With SevenNet-0 (machine-learned potential), we obtain for La4AgO7 (C2/m) (remark: without LO-TO splitting) an ω<sub>max</sub>(Γ) of 497 cm^-1.

Calculations on Cu<sub>3</sub>AgCd<sub>2</sub>Si<sub>2</sub>Se<sub>4</sub>Te<sub>4</sub> (C2) with MACE-MPA-0 (machine-learned potential) (remark: without LO-TO splitting) yield an ω<sub>max</sub>(Γ) of 349 cm^-1.

Calculations on FeGe<sub>2</sub>SeTe<sub>2</sub> (Immm) with PET-OMat-S (machine-learned potential) (remark: not the ground state; without LO-TO splitting) yield an ω<sub>max</sub>(Γ) of 160 cm^-1.

Calculations on nickeline (NiAs) with DFT (r2SCAN) (remark: without LO-TO splitting) yield an ω<sub>max</sub>(Γ) of 285 cm^-1.